Simulation summary

crystal & system & functional & remark & energy change on filling the oxygen vacancy from ½F2 (charge 0 before and +1 after, Fermi level at the conduction band edge, negative if favourable) [eV] & energy change on filling the oxygen vacancy from ½F2 (charge +2 before and +1 after, Fermi level at the conduction band edge, negative if favourable) [eV] \\
\hline
F on O's site in amorphous InGaZnO4 & at an O site originally bonded to Ga at 1.83 Å, Ga at 1.85 Å, Zn at 1.96 Å & HISS & a learned potential made the glass; not checked against measurements; one site in one model & -4.20 & -4.79 \\